First-principles data

Formula  Symmetry  System  Functional  Photon energy at which absorption reaches 1 per μm [eV]  Long-wave refractive index by independent particles
MgZn₂O₃  No. 160  gap: name QSGW with the vertex gap 4.593 direct_gap 4.593, wavelength: 222  Independent particles on r²SCAN's bands  4.60  1.74